Computed values

GW (G₀W₀@HSE06) gives CaBi₂GeO₆ (space group R3) a threshold energy for strong absorption (10 per micrometer) of 4.559 eV, a reflectivity at 589 nm of 15.18 %, a 589 nm refractive index of 2.277, an extinction coefficient k at 589 nm of 0.000, a 193 nm refractive index of 2.835 and an extinction coefficient k at 193 nm of 1.557.